1. sodium yttrium bromide (Na3YBr6) in P21/c, No. 14: derived from HSE06, and from the study of self-trapping (r2SCAN+rVV10, with the carrier's self-interaction removed) calculated band-gap energy reduced by the depth of the small hole polaron level 3.28 eV
2. NaBa3SbO6 in R-3c, No. 167: derived from HSE06, and from the study of self-trapping (r2SCAN, with the carrier's self-interaction removed) calculated band-gap energy reduced by the depth of the small hole polaron level 2.96 eV
3. Ba4ZrO6 in R-3c: derived from HSE06, and from the study of self-trapping (r2SCAN, with the carrier's self-interaction removed) calculated band-gap energy reduced by the depth of the small hole polaron level 3.21 eV
4. K3NbS4 in Pnma, No. 62: derived from HSE06, and from the study of self-trapping (r2SCAN+rVV10, with the carrier's self-interaction removed) calculated band-gap energy reduced by the depth of the small hole polaron level 2.53 eV
5. LiMgAlH6 in P321: derived from HSE06, and from the study of self-trapping (r2SCAN, with the carrier's self-interaction removed) calculated band-gap energy reduced by the depth of the small hole polaron level 2.49 eV
6. LiWSbO6 in Pna21, No. 33: derived from HSE06, and from the study of self-trapping (r2SCAN, with the carrier's self-interaction removed) calculated band-gap energy reduced by the depth of the small hole polaron level 1.98 eV
7. elpasolite Cs2NaScBr6: derived from HSE06, and from the study of self-trapping (r2SCAN+rVV10, with the carrier's self-interaction removed) calculated band-gap energy reduced by the depth of the small hole polaron level 2.58 eV
8. K2Zn3S4 in Ibam: derived from HSE06, and from the study of self-trapping (r2SCAN, with the carrier's self-interaction removed) calculated band-gap energy reduced by the depth of the small hole polaron level 2.92 eV
9. K2ZnSe2 in Ibam, No. 72: derived from HSE06, and from the study of self-trapping (r2SCAN, with the carrier's self-interaction removed) calculated band-gap energy reduced by the depth of the small hole polaron level 2.33 eV